Simulation summary

r2SCAN+U run on potassium barium plutonium oxide K3Ba2PuO6 (space group #12) finished: potassium 3p occupation number per atom = 5.9, centre of gravity of the occupied K 3p states with respect to the top of the valence band = -13.24 eV, barium 5p occupation number per atom = 5.9, centre of gravity of the occupied Ba 5p states with respect to the top of the valence band = -11.22 eV, plutonium 6d occupation number per atom = 1.6, centre of gravity of the occupied Pu 6d states with respect to the top of the valence band = -2.57 eV
r²SCAN run on Nb12ZnSn3 (space group Pmmm) finished: tin 5p occupation number per atom = 2.8, occupied Sn 5p band centre relative to E_F = -3.25 eV
r2SCAN+U run on Cs2CrH4F10 (space group #14) finished: cesium 5p occupation number per atom = 6.0, centre of gravity of the occupied Cs 5p states with respect to the top of the valence band = -4.84 eV, chromium 3d occupation number per atom = 3.7, centre of gravity of the occupied Cr 3d states with respect to the top of the valence band = -3.16 eV, hydrogen 1s occupation number per atom = 0.3, centre of gravity of the occupied H 1s states with respect to the top of the valence band = -6.36 eV
r2SCAN+rVV10 run on CsBiSiS4 (space group #14) finished: cesium 5p occupation number per atom = 6.0, centre of gravity of the occupied Cs 5p states with respect to the top of the valence band = -7.37 eV, bismuth 6s occupation number per atom = 2.0, centre of gravity of the occupied Bi 6s states with respect to the top of the valence band = -9.41 eV, bismuth 6p occupation number per atom = 2.1, silicon 3p occupation number per atom = 2.2
r²SCAN run on intermetallic IrPd3Ga4 (space group #146) finished: iridium 5d occupation number per atom = 8.1, occupied Ir 5d band centre relative to E_F = -2.84 eV, palladium 4d occupation number per atom = 9.3, occupied Pd 4d band centre relative to E_F = -3.49 eV, gallium 4s occupation number per atom = 1.1, occupied Ga 4s band centre relative to E_F = -7.05 eV
r2SCAN+U run on ZnCoP2O7 (space group #2) finished: zinc 3d occupation number per atom = 10, centre of gravity of the occupied Zn 3d states with respect to the top of the valence band = -5.04 eV, cobalt 3d occupation number per atom = 7.2, centre of gravity of the occupied Co 3d states with respect to the top of the valence band = -2.33 eV, phosphorus 3p occupation number per atom = 1.1, centre of gravity of the occupied P 3p states with respect to the top of the valence band = -6.25 eV
r²SCAN run on MgZrCr (space group P4/nmm) finished: zirconium 4d occupation number per atom = 3.3, occupied Zr 4d band centre relative to E_F = -1.56 eV, chromium 3d occupation number per atom = 5.0, occupied Cr 3d band centre relative to E_F = -2.02 eV
r²SCAN run on intermetallic LaNiIn (space group #189) finished: indium 5s occupation number per atom = 1.2, occupied In 5s band centre relative to E_F = -5.59 eV, indium 5p occupation number per atom = 2.1, occupied In 5p band centre relative to E_F = -2.22 eV
r²SCAN run on intermetallic TiPdZn (space group #107) finished: titanium 3d occupation number per atom = 3.0, occupied Ti 3d band centre relative to E_F = -2.02 eV, palladium 4d occupation number per atom = 9.3, occupied Pd 4d band centre relative to E_F = -3.90 eV, zinc 3d occupation number per atom = 9.9, occupied Zn 3d band centre relative to E_F = -7.74 eV
r2SCAN+rVV10 run on rubidium barium tin selenide Rb2BaSnSe4 (space group #121) finished: rubidium 4p occupation number per atom = 6.0, centre of gravity of the occupied Rb 4p states with respect to the top of the valence band = -10.11 eV, barium 5p occupation number per atom = 6.0, centre of gravity of the occupied Ba 5p states with respect to the top of the valence band = -12.40 eV, tin 5s occupation number per atom = 1.3, centre of gravity of the occupied Sn 5s states with respect to the top of the valence band = -7.11 eV
r2SCAN+U run on Ba2CuMo2F14 (space group C2/c) finished: barium 5p occupation number per atom = 6.0, centre of gravity of the occupied Ba 5p states with respect to the top of the valence band = -10.80 eV, copper 3d occupation number per atom = 9.1, centre of gravity of the occupied Cu 3d states with respect to the top of the valence band = -1.61 eV, molybdenum 4d occupation number per atom = 3.4, centre of gravity of the occupied Mo 4d states with respect to the top of the valence band = -3.84 eV
r²SCAN run on Sc5InAl4 (space group P4/mmm) finished: aluminum 3p occupation number per atom = 2.4, occupied Al 3p band centre relative to E_F = -2.77 eV
r²SCAN run on HoAl3 (space group R-3m) finished: holmium 5d occupation number per atom = 2.6, occupied Ho 5d band centre relative to E_F = -2.36 eV, aluminum 3p occupation number per atom = 2.1, occupied Al 3p band centre relative to E_F = -3.28 eV
r²SCAN run on intermetallic Sr3Ni4In2 (space group #12) finished: nickel 3d occupation number per atom = 9.0, occupied Ni 3d band centre relative to E_F = -1.41 eV, indium 5s occupation number per atom = 1.5, occupied In 5s band centre relative to E_F = -5.96 eV, indium 5p occupation number per atom = 2.9, occupied In 5p band centre relative to E_F = -2.33 eV
r²SCAN run on niobium ruthenium germanide Nb4Ru7Ge6 (space group #229) finished: germanium 4p occupation number per atom = 2.8, occupied Ge 4p band centre relative to E_F = -4.06 eV
r2SCAN+rVV10 run on C13H9ClN2O4 (space group P-1) finished: carbon 2p occupation number per atom = 2.5, centre of gravity of the occupied C 2p states with respect to the top of the valence band = -5.48 eV, hydrogen 1s occupation number per atom = 0.6, centre of gravity of the occupied H 1s states with respect to the top of the valence band = -6.68 eV, oxygen 2p occupation number per atom = 4.6, centre of gravity of the occupied O 2p states with respect to the top of the valence band = -3.68 eV
r²SCAN run on La3BiO4Se3 (space group #38) finished: bismuth 6p occupation number per atom = 1.4, centre of gravity of the occupied Bi 6p states with respect to the top of the valence band = -4.46 eV, oxygen 2p occupation number per atom = 4.8, centre of gravity of the occupied O 2p states with respect to the top of the valence band = -3.24 eV, selenium 4p occupation number per atom = 4.5, centre of gravity of the occupied Se 4p states with respect to the top of the valence band = -2.05 eV
r²SCAN run on intermetallic ScZr2Ru3 (space group #164) finished: scandium 3d occupation number per atom = 1.8, occupied Sc 3d band centre relative to E_F = -2.10 eV, zirconium 4d occupation number per atom = 2.9, occupied Zr 4d band centre relative to E_F = -2.54 eV, ruthenium 4d occupation number per atom = 7.4, occupied Ru 4d band centre relative to E_F = -2.24 eV
r2SCAN+U run on thallium cobalt oxide TlCo3O6 (space group #12) finished: thallium 6s occupation number per atom = 0.9, centre of gravity of the occupied Tl 6s states with respect to the top of the valence band = -5.00 eV, thallium 6p occupation number per atom = 0.6, centre of gravity of the occupied Tl 6p states with respect to the top of the valence band = -4.02 eV, cobalt 3d occupation number per atom = 7.2, centre of gravity of the occupied Co 3d states with respect to the top of the valence band = -1.92 eV
r²SCAN run on intermetallic MgZrPt2Bi2 (space group #122) finished: zirconium 4d occupation number per atom = 2.9, occupied Zr 4d band centre relative to E_F = -2.86 eV, platinum 5d occupation number per atom = 9.1, occupied Pt 5d band centre relative to E_F = -4.05 eV, bismuth 6s occupation number per atom = 1.8, occupied Bi 6s band centre relative to E_F = -11.78 eV
r²SCAN run on intermetallic V6RuRh (space group #65) finished: vanadium 3d occupation number per atom = 3.9, occupied V 3d band centre relative to E_F = -1.88 eV, ruthenium 4d occupation number per atom = 7.3, occupied Ru 4d band centre relative to E_F = -3.53 eV, rhodium 4d occupation number per atom = 8.2, occupied Rh 4d band centre relative to E_F = -4.07 eV
r²SCAN run on Sc3RhPd2 (space group P4/mmm) finished: scandium 3d occupation number per atom = 1.7, occupied Sc 3d band centre relative to E_F = -2.61 eV, rhodium 4d occupation number per atom = 8.4, occupied Rh 4d band centre relative to E_F = -3.01 eV, palladium 4d occupation number per atom = 9.3, occupied Pd 4d band centre relative to E_F = -3.74 eV
r²SCAN run on lead titanium oxide Pb3TiO6 (space group #36) finished: lead 6s occupation number per atom = 1.5, centre of gravity of the occupied Pb 6s states with respect to the top of the valence band = -5.97 eV, lead 6p occupation number per atom = 0.9, centre of gravity of the occupied Pb 6p states with respect to the top of the valence band = -3.29 eV, titanium 3d occupation number per atom = 2.1, centre of gravity of the occupied Ti 3d states with respect to the top of the valence band = -2.82 eV
r²SCAN run on holmium nickel silicide HoNi5Si3 (space group #62) finished: holmium 5d occupation number per atom = 2.4, occupied Ho 5d band centre relative to E_F = -3.22 eV, nickel 3d occupation number per atom = 8.9, occupied Ni 3d band centre relative to E_F = -2.41 eV, silicon 3p occupation number per atom = 3.1, occupied Si 3p band centre relative to E_F = -4.19 eV